Calculated properties

According to r²SCAN+U, ZnVMoO4 (C2/c) has an abs(C$_Q$) for V of 9.32 MHz, a highest-frequency V NQR line of 1.97 MHz, an EFG V$_{zz}$ (Mo) of 1.69 ×10²¹ V/m², a η$_Q$(Mo) of 0.45, an abs(C$_Q$) for Mo of 0.901 MHz and a highest-frequency Mo NQR line of 0.261 MHz.

According to r²SCAN, CrV2S4 (C2/m) has a logarithmic volume derivative of the magnetic moment of 0.68 and an inverse volume compressibility of 83.0 GPa.

At the r²SCAN+U level, MgFeSnO$_4$ (#74) shows a calculated minimum direct energy gap of 1.07 eV and a calculated E$_g$^SOC of 1.08 eV.

According to r²SCAN+rVV10, KTl$_2$BiI$_6$ (#146) has an occupied Bi 6s band center relative to the valence band maximum of -10.20 eV, a 6p orbital population per Bi atom (occupied states) of 2.2, a 5p orbital population per I atom (occupied states) of 5.3 and an occupied I 5p band center relative to the valence band maximum of -1.27 eV.